Within r2SCAN+rVV10, Mg_4 on unpassivated Si(100) p(2×2) (buckled-dimer reconstruction) (lowest form found, unreacted with the surface) (remark: this method missed its lab check; may include a change of the surface itself) is found to have a cluster binding energy per atom vs. separated adatoms on the surface (positive = bound) of -0.06 eV and a single-atom removal energy, referenced to an isolated adatom on the surface of 0.26 eV.

an adsorbed 6-atom Zn cluster on hydroxylated monoclinic-phase HfO₂(1̄11) carrying 2.3 terminal and 2.3 bridging OH per nm² (lowest form found, unreacted with the surface) was studied in rev-vdW-DF2 (remark: the same calculation in r2SCAN+rVV10 missed its lab check; a cluster changed between flat and heaped in this method; the flat form may be barely stable, or a saddle; the flat form isn't level), where its cluster binding energy per atom vs. separated adatoms on the surface (positive = bound) equals 0.10 eV, its single-atom removal energy, referenced to an isolated adatom on the surface equals 0.13 eV, its formation energy per metal atom (reference: bulk metal) equals 0.72 eV, its binding energy per atom relative to free atoms (positive = bound) equals 0.38 eV, its ΔE of fission into supported clusters of size 4 and 2 equals 0.29 eV and its ΔE of fission into supported clusters of size 3 and 3 equals 0.57 eV.

Within HSE06+D3(BJ)//r2SCAN+rVV10, Ir_4 cluster on the clean m-ZrO₂(1̄11) surface (lowest form found, unreacted with the surface) (remark: the same calculation in r2SCAN+rVV10 missed its lab check; rests on an intact structure that is metastable against reacting with the surface) is found to have a cluster binding energy per atom vs. separated adatoms on the surface (positive = bound) of 1.74 eV and a ΔE of fission into supported clusters of size 2 and 2 of 2.85 eV.

a 2-atom magnesium nucleus on the clean GaAs(110) surface (lowest form found, unreacted with the surface) was studied in PBEsol (remark: the same calculation in r2SCAN+rVV10 missed its lab check), where its cluster binding energy per atom vs. separated adatoms on the surface (positive = bound) equals -0.13 eV, its single-atom removal energy, referenced to an isolated adatom on the surface equals -0.27 eV, its formation energy per metal atom (reference: bulk metal) equals 0.33 eV and its binding energy per atom relative to free atoms (positive = bound) equals 1.39 eV.

Within r2SCAN+rVV10, a 4-atom titanium cluster adsorbed on the α-cristobalite SiO₂(101) surface bearing 2.4 trimethylsiloxy and 2.4 OH groups per nm² (lowest form found, unreacted with the surface) (remark: this method missed its lab check; may include a change of the surface itself; an atom lies within the surface; a lower flat form between the capping groups may have been missed; a much lower form may have been missed; rests on an intact structure that is metastable against reacting with the surface; the flat form may be barely stable, or a saddle) is found to have a cluster binding energy per atom vs. separated adatoms on the surface (positive = bound) of 1.63 eV, a formation energy per metal atom (reference: bulk metal) of 2.46 eV, a binding energy per atom relative to free atoms (positive = bound) of 2.42 eV and a ΔE of fission into supported clusters of size 2 and 2 of 1.72 eV.

a 2-atom Bi cluster on monolayer MoSe2 (lowest form found, unreacted with the surface) was studied in PBEsol (remark: the same calculation in r2SCAN+rVV10 missed its lab check), where its cluster binding energy per atom vs. separated adatoms on the surface (positive = bound) equals 1.31 eV, its single-atom removal energy, referenced to an isolated adatom on the surface equals 2.63 eV and its binding energy per atom relative to free atoms (positive = bound) equals 1.67 eV.

Within RPBE, a 4-atom Al cluster on bare RuO2(110) (lowest form found, unreacted with the surface) (remark: the same calculation in r2SCAN+rVV10 missed its lab check; a larger cell may hold a lower, longer shape; rests on an intact structure that is metastable against reacting with the surface; the slab's magnetism may be an artefact) is found to have a cluster binding energy per atom vs. separated adatoms on the surface (positive = bound) of 0.06 eV, a single-atom removal energy, referenced to an isolated adatom on the surface of 0.25 eV, a formation energy per metal atom (reference: bulk metal) of -0.82 eV, a binding energy per atom relative to free atoms (positive = bound) of 3.97 eV and a ΔE of fission into supported clusters of size 2 and 2 of -1.24 eV.

a 2-atom cobalt nucleus on the clean AlN(101̄0) surface (lowest form found, unreacted with the surface) was studied in PBEsol (remark: the same calculation in r2SCAN+rVV10 missed its lab check), where its cluster binding energy per atom vs. separated adatoms on the surface (positive = bound) equals 0.32 eV, its single-atom removal energy, referenced to an isolated adatom on the surface equals 0.65 eV, its formation energy per metal atom (reference: bulk metal) equals 2.18 eV and its binding energy per atom relative to free atoms (positive = bound) equals 3.64 eV.